{"formula": "silica", "sg": "P21/c", "case": "Ge dopant on a Si site (site 3 of 4), 1 of 16 replaced", "xc": "HSE06 hybrid DFT", "substitution energy [eV]": 3.9}
{"formula": "Ta2GaC MAX phase", "sg": "P63/mmc", "case": "W substituting for Ta, 1 in 16", "xc": "r²SCAN+rVV10", "substitution energy [eV]": 1.3}
{"formula": "GaZnRu2Sc4", "sg": "R-3m", "case": "Al dopant on a Zn site, 1 of 4 replaced", "xc": "HSE06 hybrid DFT", "remark": "doubtful: it includes the strain energy of another functional's geometry", "substitution energy [eV]": -0.3}
{"formula": "2H-tungsten disulfide", "case": "Se dopant on a S site, 1 of 16 replaced", "xc": "HSE06+D3(BJ)", "substitution energy [eV]": 0.6}
{"formula": "Cs2CaCl2I2", "sg": "I4/mmm", "case": "Te substituting for I, 1 in 10", "xc": "PBEsol+D3(BJ)", "remark": "doubtful: it includes the strain energy of another functional's geometry", "substitution energy [eV]": 3.3}
{"formula": "Ta2RuCo5", "sg": "Cmmm", "case": "Zr substituting for Ta, 1 in 8", "xc": "r2SCAN meta-GGA", "substitution energy [eV]": 0.4}
{"formula": "ordered Hf0.25Zr0.75S1.75Se0.25", "sg": "P3m1", "case": "Sc dopant on a Zr site (site 1 of 3), 1 of 9 replaced", "xc": "HSE06+D3(BJ)", "remark": "doubtful: it includes the strain energy of another functional's geometry", "substitution energy [eV]": 0.8}
{"formula": "SnMn2S4", "sg": "Cmmm", "case": "N dopant on a S site (5-fold site), 1 of 16 replaced", "xc": "GGA-PBEsol", "substitution energy [eV]": 1.6}
{"formula": "Co6HfGe4Si2", "sg": "P312", "case": "Ga dopant on a Ge site (site 1 of 3), 1 of 12 replaced", "xc": "PET-OMAD-S (machine-learned potential)", "substitution energy [eV]": 0.0}
{"formula": "L21 GaCo2Ti", "case": "Nb dopant on a Ti site, 1 of 8 replaced", "xc": "GGA-PBEsol", "substitution energy [eV]": 0.9}
{"formula": "ordered Mg0.25Zn0.75S", "sg": "Cm", "case": "Al dopant on a Zn site (site 1 of 3), 1 of 12 replaced", "xc": "r²SCAN+D4", "substitution energy [eV]": 1.4}
{"formula": "AlCuAgSc", "sg": "F-43m", "case": "Pb dopant on an Al site, 1 of 8 replaced", "xc": "OFR2", "remark": "doubtful: it includes the strain energy of another functional's geometry", "substitution energy [eV]": 0.7}
{"formula": "Pt5Nd", "sg": "P6/mmm", "case": "Sc dopant on a Nd site, 1 of 6 replaced", "xc": "GGA-PBEsol", "substitution energy [eV]": 1.1}
{"formula": "M-yttrium niobate", "case": "Hf dopant on an Y site, 1 of 8 replaced", "xc": "r2SCAN meta-GGA", "remark": "doubtful: two programs disagree under PBEsol", "substitution energy [eV]": 2.1}
{"formula": "Ce3AlC", "sg": "Pm-3m", "case": "Sn substituting for Al, 1 in 8", "xc": "SevenNet-l3i5 (machine-learned potential)", "substitution energy [eV]": -1.2}
{"formula": "AgCu2O4", "sg": "C2/c", "case": "Cd substituting for Cu, 1 in 8", "xc": "r2SCAN meta-GGA", "substitution energy [eV]": 0.3}